Simulation summary

compound  space group  method  result
LuCuPI  P3m1  PET-OMat-S+D3(BJ) (machine-learned potential)  lowest optical phonon at the zone centre (negative if imaginary) 21.64 cm⁻¹
Cd2HfO4  Pbam  hybrid DFT (HSE06)  calculated smallest direct gap 2.816 eV